DFT results

With r2SCAN meta-GGA, we obtain for Cr impurity at the Sigma 11 (113) symmetric tilt boundary about [1-10] in fcc Cu (0.85 nm² per solute atom) (remark: this method missed its lab check) a solute segregation energy to the lowest-energy site from a substitutional site in bulk Cu (negative if bound) of -0.12 eV.

Calculations on perovskite (SrTiO3)_8 containing 4 Sr-site Nd and 4 Ti-site Al (single special quasi-random cell, stress-free bulk, Cc) with DFT (PBEsol) (remark: not checked against measurements) yield a lowest optical phonon frequency ω(Γ) for the 40-atom cell with no LO-TO correction of 45 cm-1 and a highest optic-mode wavenumber at the Brillouin-zone centre (cell of 40 atoms, LO–TO splitting omitted) of 803 cm-1.

Calculations on antipolar orthorhombic (Pbca) ZrO2 with Nb on 6.25% of the cation sites and N on 3.12% of the anion sites (stress-free, one quasi-random Zr30Nb2O62N2 cell) with r2SCAN meta-GGA (remark: not checked against measurements) yield a short lattice constant of the pseudocubic cell of 5.036 Å, a length of the middle pseudocubic axis of 5.092 Å and a longest pseudocubic lattice parameter of 5.264 Å.

Calculations on an In atom (bonded to 5 O; 3.60 Å from the defect) at an O vacancy (charge 0; the missing O was bonded to 3 In; nearest metals In at 2.0 Å, In at 2.3 Å, In at 2.6 Å, Zn at 3.2 Å and Zn at 3.3 Å) in a-In-Zn-O (cation ratio In:Zn = 1:1) with r2SCAN meta-GGA (remark: not checked against measurements; a learned potential made the glass; it may ionize in a larger cell; with the core hole its sign may differ) yield an In 1s binding energy shift in the initial-state approximation, relative to the In mean in the pristine film of 0.30 eV and a defect-induced initial-state shift in the In 1s binding energy of the same atom of 0.08 eV.